Calculated properties

gas-phase oxidative addition RhCp(CO) + HF → RhHCpF(CO) by PBE0-D3(BJ)//ωB97X-D3(BJ) (remark: the same calculation in ωB97M-V missed its lab check on activation energies) → activation enthalpy at 298 K (from separated reactants, singlet path) 7.1 kJ/mol
gaseous MgI(NH2), name: amidoiodomagnesium by binary-encounter-Bethe (BEB) theory on G0W0 levels//ωB97X-D3(BJ) (remark: not checked against measurements) → electron-impact ionization rate coefficient (Maxwellian electrons, kT = 2 eV) 6.8e-16 m³/s, electron-impact ionization rate coefficient (Maxwellian electrons, kT = 3 eV) 4.7e-15 m³/s, electron-impact ionization rate coefficient (Maxwellian electrons, kT = 5 eV) 2.5e-14 m³/s, electron-impact ionization rate coefficient (Maxwellian electrons, kT = 10 eV) 1e-13 m³/s
bare Ru(0001) surface, reaction CoCp2 → Co(C5H5)* + C5H5* (dissociative adsorption), 1.01 nm² surface cell by rev-vdW-DF2//r2SCAN+rVV10 (remark: not checked against measurements) → adsorption energy before reaction (negative if bound) -1.66 eV, reaction energy (from the separated reactants to the product, at the best site found) -4.06 eV
hafnium zirconate (Cmmm), Cd atom occupying a Hf lattice site (CdHf) by r2SCAN → Bader charge of the Cd atom (defect charge -2) 1.37 e
C on O's site near the interface of amorphous Al2O3 on amorphous InGaZnO4, 2.8 Å into the amorphous InGaZnO4 from interface 1 by HISS (remark: one site in one model; one charge is only metastable; the glass itself may hold the carrier; includes a wider rearrangement of the stack; an unsure charge correction; the same calculation in HSE06 missed its lab check) → transition level above valence band of amorphous InGaZnO4 (+6/+4) 3.57 eV
aluminium antimonide (F4̄3m), Zn_i at the 30° Sb-core Shockley partial, Burgers vector 1/6⟨112⟩, line along ⟨110⟩, glide plane (111), core structure: glide set, with its core atoms paired along the line, one defect per 17.5 Å of line by r2SCAN → distance from Zn to its nearest atom (at the core, charge 0) 2.52 Å, Löwdin charge of Zn (at the core, charge 0) 1.08 e, distance of its best site from the core's centre (charge 0) 1.2 Å, excess Voronoi volume of its best site in the clean core (charge 0) 3.1 %
H elimination from cyclo[CH(CH₃)CH₂CH₂CH₂CH₂]* to cyclo[C(CH₃)CH₂CH₂CH₂CH₂]* + H* on HfSi(210) with Si termination (axes b < c < a) by harmonic transition-state theory on RPBE//rev-vdW-DF2 (remark: the reactant is unbound in this method, so this means little) → log10 of the forward rate constant in s⁻¹ (200 °C) -0.8, log10 of the forward rate constant in s⁻¹ (300 °C) 1.5, log10 of the forward rate constant in s⁻¹ (400 °C) 3.0
the gas-phase reaction Al(CH3CH(CH3)O)(CH3)2 + SiH3OH → Al(OSiH3)(CH3)2 + CH3CH(CH3)OH, second reactant: a molecular model of a lone silanol, in its smallest model; surface modeled: silica by ωB97M-V//ωB97X-D3(BJ) (remark: not checked against measurements) → Gibbs energy of reaction at 300 °C and 1 bar -28.7 kJ/mol, Gibbs energy of reaction at 400 °C and 1 bar -29.3 kJ/mol